Computed values

[r²SCAN] α-Al2O3, Al vacancy neighboring a C atom occupying an Al lattice site (V(Al)–C(Al)), charge state -2, C3 symmetry: ⟨d(C–O)⟩ over 3 O neighbors of the defect C = 1.289 Å, total spin magnetic moment = 0 Bohr magnetons
[RPBE//r2SCAN+rVV10] ruthenium (0001) surface, bare before adsorption, with 11.9 × 10¹⁴ Br atoms/cm² adsorbed, removal of one surface atom as RuBr4(g), simulation cell with a 0.76 nm² cross-section parallel to the surface (remark: not checked against measurements; a rebuilt layer, which a real surface needn't reach; an upper bound): lowest removal energy found among the sites, with any ligands supplied by the surface = -0.44 eV
[r²SCAN] amorphous Ga-Zn-O with Ga:Zn = 5:1, O atom (bonded to 2 Ga and 1 Zn; 3.11 Å from the defect) at interstitial H (charge +1; as a hydroxyl; nearest metals Ga at 2.3 Å, Ga at 2.4 Å, Zn at 2.4 Å, Ga at 2.7 Å and Ga at 2.8 Å) (remark: not checked against measurements; a learned potential made the glass; without the cell's charged background, about 0.2 eV higher per unit of positive charge; with the core hole its sign may differ): ΔE_B(O 1s, initial state) with respect to the pristine-film O average = -0.20 eV, initial-state oxygen 1s core-electron binding energy minus that of the same atom without the defect = -0.02 eV
[r2SCAN+rVV10] clean RuAl(110), surface Ru atom (bonded to H, 6 Al and 4 Ru, and to C and Al of the adsorbate; 0.2 Å above the adsorbate-free surface's top heavy atom) beside intact adsorbed AlEt3, θ = 1.00 nm⁻²: Ru-H bond distance = 2.02 Å, d_min(Ru–Al) = 2.56 Å, length of the longest ruthenium–aluminum bond = 2.69 Å, minimum Ru–Ru bond length = 2.93 Å, largest bond length d(Ru–Ru) = 3.13 Å, Ru–C(ads) bond length = 2.52 Å